First-principles data

crystal, symmetry, method, formation energy from the elements [eV atom⁻¹]
SnTeSe4, C2/m, HSE06+D3(BJ), -0.20
tetragonal InSn₂, No. 139, RPA@r2SCAN, 0.10